Computed values

According to r²SCAN, Cr on Cd's site in zinc-blende CdS (F-43m) has a distance from the Cr atom to its nearest neighbour, S (charge 0) of 2.39 Å and a displacement of the Cr atom from the lattice site (charge 0) of 0.03 Å.

At the HSE level, a Cr atom occupying a Hf lattice site (Cr_Hf) in CdI2-type hafnium disulfide shows a distance from the Cr atom to its nearest neighbour, S (charge 0) of 2.44 Å, a displacement of the Cr atom from the lattice site (charge 0) of 0.01 Å, a distance from the Cr atom to its nearest neighbour, S (charge -1) of 2.45 Å and a displacement of the Cr atom from the lattice site (charge -1) of 0.00 Å.